Simulation summary

We ran PBE on orthorhombic Li3GeC2 (space group Imm2) and found that its volume per atom is 15.6 Å³/atom.

We ran PET-OMAD-S (machine-learned potential) on hexagonal CdZn (space group P-6m2) (remark: doubtful: it relaxed to a cell whose proportions differ from the given one's by over 8%; without LO-TO splitting) and found that its highest Γ-point phonon frequency is 187 1/cm.

We ran EAM (force field) on rhombohedral MoCu5 (space group R-3c) (-1.5% (0001) biaxial strain) and found that its energy difference ΔE with respect to the unstrained lattice is 3.263 meV per atom and its average in-plane normal stress (+ tensile, − compressive) is -2.994 GPa.

When hexagonal Ta4NbN5 (space group P-6m2) is calculated with PBEsol, the formation enthalpy is -1.37 eV atom⁻¹.